crystal; space group; theory; result
La3RuPd2; Cmmm; r2SCAN; worst-axis resistivity scaling figure of merit ρ0 × λ 21.9 ×10⁻¹⁶ Ω m²
Tm5In3; P63/mcm; r2SCAN; worst-axis resistivity scaling figure of merit ρ0 × λ 31.1 ×10⁻¹⁶ Ω m²
Ti6CuAl5; Cmmm; r2SCAN; worst-axis resistivity scaling figure of merit ρ0 × λ 39.8 ×10⁻¹⁶ Ω m²
LaEuPd2As2; P-3m1; r2SCAN; worst-axis resistivity scaling figure of merit ρ0 × λ 337 ×10⁻¹⁶ Ω m²
V2Fe3Al; Cmmm; r2SCAN; worst-axis resistivity scaling figure of merit ρ0 × λ 19.1 ×10⁻¹⁶ Ω m²
ErAu3Al7; R-3c; r2SCAN; worst-axis resistivity scaling figure of merit ρ0 × λ 64.7 ×10⁻¹⁶ Ω m²
Sc2Ti4Zn3N3; C2/c; r2SCAN; worst-axis resistivity scaling figure of merit ρ0 × λ 64.8 ×10⁻¹⁶ Ω m²
SrCu4P2; P42/mnm; r2SCAN; worst-axis resistivity scaling figure of merit ρ0 × λ 44.8 ×10⁻¹⁶ Ω m²
ScMnAu4; P4/mmm; r2SCAN; worst-axis resistivity scaling figure of merit ρ0 × λ 21.0 ×10⁻¹⁶ Ω m²
Y3Ni3Ge; C2/m; r2SCAN; worst-axis resistivity scaling figure of merit ρ0 × λ 40.1 ×10⁻¹⁶ Ω m²
EuMn2Sb2; P-3m1; r²SCAN+rVV10; "worst-axis resistivity scaling figure of merit ρ0 × λ 438 ×10⁻¹⁶ Ω m²; current spin polarization 97 %"
Cr2Mn21C6; P1; r2SCAN; "worst-axis resistivity scaling figure of merit ρ0 × λ 89.6 ×10⁻¹⁶ Ω m²; current spin polarization -27 %"
Ca3YCo8P8; P4/mmm; r2SCAN; "worst-axis resistivity scaling figure of merit ρ0 × λ 17.1 ×10⁻¹⁶ Ω m²; current spin polarization 32 %"
SrMgAuGa2; Imm2; r2SCAN; worst-axis resistivity scaling figure of merit ρ0 × λ 16.0 ×10⁻¹⁶ Ω m²
Sc4Sb2AsS; P2/m; r2SCAN; worst-axis resistivity scaling figure of merit ρ0 × λ 26.4 ×10⁻¹⁶ Ω m²
CuMnTiS4; Imma; r2SCAN; "worst-axis resistivity scaling figure of merit ρ0 × λ 66.5 ×10⁻¹⁶ Ω m²; current spin polarization 92 %"
Ca3Pd2In9; Immm; r2SCAN; worst-axis resistivity scaling figure of merit ρ0 × λ 31.3 ×10⁻¹⁶ Ω m²
CeRu3B2; P6/mmm; r2SCAN; worst-axis resistivity scaling figure of merit ρ0 × λ 17.3 ×10⁻¹⁶ Ω m²
Cr4InAlC2; P-6m2; r2SCAN; "worst-axis resistivity scaling figure of merit ρ0 × λ 112 ×10⁻¹⁶ Ω m²; current spin polarization 21 %"
La3Zn9Ga2; Immm; r2SCAN; worst-axis resistivity scaling figure of merit ρ0 × λ 25.5 ×10⁻¹⁶ Ω m²
Pd12Ga3Sn; P4/mmm; r2SCAN; worst-axis resistivity scaling figure of merit ρ0 × λ 16.9 ×10⁻¹⁶ Ω m²
Sr3Ir2Zn3; Cmcm; r2SCAN; worst-axis resistivity scaling figure of merit ρ0 × λ 50.6 ×10⁻¹⁶ Ω m²
FePd4Cu4; I4/mmm; r2SCAN; "worst-axis resistivity scaling figure of merit ρ0 × λ 12.5 ×10⁻¹⁶ Ω m²; current spin polarization 52 %"
Na2HfReO6; I4/m; r2SCAN; "worst-axis resistivity scaling figure of merit ρ0 × λ 21.0 ×10⁻¹⁶ Ω m²; current spin polarization 15 %"